Computed values

Formula, Space group, System, Method, Remark, Result
AlGaBeSe4, "I-4, No. 82", "In_Al defect, 1-in-8 replacement", WC, -, computed widest band gap in the vicinity of the Fermi level 1.579 eV; computed energy gap between occupied and unoccupied states 1.579 eV
AlInCu2Se4, "I-42m, No. 121", "(1 0 0) surface plane, thickness t = 5.7 Å", r²SCAN, doubtful: it includes the strain energy of another functional's geometry, surface energy σ 0.69 J/m2
CoCu7, P21/m, -, HSEsol, -, computed bandgap 0.00 eV
BiAu, -, "(001) film, thickness: approx. 12 Å", PBEsol, -, mean density of states in a window of roughly ±0.2 eV centred on EF 0.482 states/eV per atom
MoPt2Si3, Pmc21, -, PBEsol, -, mean density of states in a window of roughly ±0.4 eV centred on EF 0.205 states/eV per atom
Mo3Nb5, "P4/mmm, No. 123", -, PBEsol, -, enthalpy of formation -0.11 eV/atom
AlGa2As3, "Cc, No. 9", "Te_As defect (site 3 of 3), 1-in-24 replacement", PET-OMat-S (machine-learned potential), -, substitutional energy 0.33 eV
Pb3SeTe2, "Immm, No. 71", "(0 0 1) surface plane, thickness t = 13.4 Å", LAK, -, E_vac − E_CBM 3.87 eV
TiPt4S3Se7, P3m1, "neutral Se-on-Pt antisite (site 1 of 4), 45-atom cell, from the pure elements", rev-vdW-DF2, doubtful: it includes the strain energy of another functional's geometry, formation enthalpy 1.33 eV
InBi, P4/nmm, "Re substituting for In, 6.25% Re", optPBE-vdW, -, mean density of states in a window of roughly ±0.4 eV centred on EF 0.473 states/eV per atom
Cu6Mg6Ca, "P6/mmm, No. 191", "Ca_Mg× defect (12-fold site), 39-atom cell, chemical potentials of the pure elements", MACE-MPA-0 (machine-learned potential), -, formation enthalpy 1.18 eV
InAuMg, -, "(110) film, thickness of about 9 Å, with substitution of the outermost Au by Hg", r²SCAN, -, work function φ 4.18 eV